Simulation summary

Within r²SCAN, decohesion between adjacent (210) planes in cubic copper (Cu) (Fm-3m, #225) (interlayer spacing 0.80 Å at the cleavage plane) is found to have a density of broken bonds of 70.0 per nm² and a longitudinal elastic stiffness along the plane's normal of 242 GPa.
Within rev-vdW-DF2 on r2SCAN+rVV10 geometries, the reaction Si-N + HCl → Si-Cl + H-N of one molecule with one Si-N bond in a-SiOCN (11 at.% H, Si40O40N18C10H14 supercell) (at one 1.75 Å Si–N bond selected for a low-energy product, attacked Si coordinated by 2 O and 2 N, leaving N by 3 Si at 125° and 126° to that bond) (remark: barely checked against measurements; the glass is a bond-switching model; probably about 0.2 eV too low, to judge by coupled cluster on molecules; the highest of 2 saddles) is found to have a transition-state energy (relative to the free gas and the empty glass) of 0.45 eV and an activation barrier (from the molecule's lowest state beside the bond) of 0.95 eV.
A C atom (bonded to 3 H and C; one of 3 alike) of intact adsorbed (2,4-dimethylpentadienyl)(ethylcyclopentadienyl)ruthenium on clean Ru(0001) (adsorbed at an areal density of 0.99/nm²) was studied in r2SCAN ΔSCF on r2SCAN+rVV10 geometries (remark: its lab check passed, but had no case like this; partly dissociated, with a bond stretched by over 18%), where its core-level C 1s binding energy (from the Fermi level, calibrated to one measured line) equals 285.04 eV.
Within ωB97M-V/SMD//B3LYP-D4 with no outer waters and a literature proton hydration energy, the aqueous half-reaction [Ni(OH)(H2O)5]²⁺ + e⁻ ⇌ [Ni(OH)(H2O)5]⁺ (remark: this method missed its lab check; the method's mean absolute error on like measurements is 0.49 V; a ligand is largely a radical, so the oxidation state is only formal) is found to have a standard reduction potential vs SHE of 2.35 V.